tetragonal Al₂RhIr₃W₂ (No. 107)
functional: DFT-LDA
volume: 13.8 Å³ per atom